Compound; Space group; Case; Functional; Result
MoNi₂Ru; No. 123; -; BEEF-vdW; "N(E) within ~0.2 eV of E_F 1.667 states/eV per atom; Fermi-surface average of v_F 2.467 10⁵ m/s"
Zr₃Hf₂AlC₂; No. 156; keeping the Zr₃Ta₂AlC₂ lattice; DFT-PBEsol; N(E) within ~0.2 eV of E_F 0.405 states/eV per atom